DFT results

Q: What does HSE06 give for SnAgMg [F-43m]?
A: The calculated band gap is 0.00 eV.

Q: What does HSE06 give for the VMnRbBr6(11-20) surface [P312] (10.0 Å film)?
A: The calculated band gap is 2.22 eV.

Q: What does HSE06+D3(BJ) give for diphosphorus trisulfide (P2S3) [Pnma]?
A: The calculated band gap is 1.40 eV.

Q: What does HSE06 give for AgAuMgSr [R3m]?
A: The calculated band gap is 0.00 eV.

Q: What does HSE06 give for NbScB3 [Cmcm]?
A: The calculated band gap is 0.00 eV.

Task: estimate the r2SCAN+D3(BJ) result for the (10-11) surface of SrAs2O6 [P63/mcm] (3.9 Å film).
Answer: calculated band gap 4.19 eV

Q: What does HSE06 give for ZnRhHfSc [P4mm]?
A: The calculated band gap is 0.00 eV.

Task: estimate the HSE06 result for tritin tetroxide (Sn3O4) [Pbam].
Answer: calculated band gap 1.70 eV
Measurements on Sn3O4 (phase not stated) find an optical gap of 2.62 eV (hydrothermally grown microspheres).

Task: estimate the HSE06 result for the BiAuTe(001) surface [P2_13] (6.9 Å film).
Answer: calculated band gap 0.62 eV

Q: What does HSE06 give for a (100) surface slab of Rh8Cr (about 8 Å thick ({110} on the underlying cubic axes), with Ir for the outermost Rh)?
A: The calculated band gap is 0.00 eV.

Q: What does r²SCAN give for the GeSi3(100) surface [P-4m2] (13.6 Å film, hydrogen-capped)?
A: The calculated band gap is 1.06 eV.

Task: estimate the rVV10 result for a sheet of AsS2 [C2] (2 layers).
Answer: calculated band gap 1.71 eV

Q: What does HISS give for the ZnBa3N2O(110) surface [P4/mmm] (5.7 Å film)?
A: The calculated band gap is 1.64 eV.

Task: estimate the HISS result for the (110) surface of Cd2SSe [I41/amd] (5.9 Å film).
Answer: calculated band gap 0.00 eV

Q: What does HSE06+D3(BJ) give for a freestanding sheet of VZr3Te8 [R-3m] (1 layer)?
A: The calculated band gap is 0.00 eV.

Q: What does optPBE-vdW give for the (11-20) surface of In3AlAs4 [P3m1] (10.5 Å film)?
A: The calculated band gap is 0.93 eV.

Task: estimate the mBEEF result for the perovskite NbCaO3(001) surface (10.9 Å film).
Answer: calculated band gap 0.00 eV

Q: What does MS2 give for Sc2AsPS8 [P1]?
A: The calculated band gap is 1.95 eV.

Q: What does LDA give for tin dioxide (SnO2) [Pnma]?
A: The calculated band gap is 1.52 eV.
Measurements on SnO2 (P42/mnm) find a band gap of 3.6 eV (n-type).

Task: estimate the HSEsol result for a (110) surface slab of InAu2Th (about 12 Å thick).
Answer: calculated band gap 0.00 eV

Task: estimate the HSE06 result for the SnTa(001) surface [P2_13] (5.4 Å film).
Answer: calculated band gap 0.00 eV

Q: What does vdW-DF3-opt1 give for the (110) surface of LaYRuCu [F-43m] (4.9 Å film)?
A: The calculated band gap is 0.00 eV.

Q: What does r²SCAN give for AgCuZn2 [Imma]?
A: The calculated band gap is 0.00 eV.

Q: What does WC give for GaPt2Si [P2_1/m]?
A: The calculated band gap is 0.00 eV.